a shorted capacitor of polar (Pca21) Hf0.5Zr0.5O2 (001) between O-ended IrO2(100) electrodes (8 cation planes thick, ordered alloy, rutile IrO2 strained to fit the film, abrupt single-domain model, polarization counted from cubic fluorite, with 1 O added for each outermost cation at its top interface) was studied in r2SCAN+rVV10 (remark: not checked against measurements; carriers spilled into the film in r2SCAN+rVV10, so barriers and fields reflect a pinned band edge, not the interface), where its Δ[(φn,top + φn,bottom)/2] between polarization states (up − down) equals 1.56 eV and its top-contact voltage for zero energy difference between opposite polarizations, to linear order equals 0.98 V.

a shorted capacitor of wurtzite Al0.67Sc0.33N (0001) on W(110) and under Al(111) (8 cation planes thick, ordered alloy with zigzag chains of the rarer cation, bcc W and fcc Al strained to fit the film, abrupt single-domain model) was studied in RPBE on r2SCAN+rVV10 geometries (remark: not checked against measurements; an electrode reconstructed), where its Δ[(φn,top + φn,bottom)/2] between polarization states (up − down) equals -0.23 eV and its energy difference between the two polarisation directions (upward minus downward) equals 0.48 J m-2.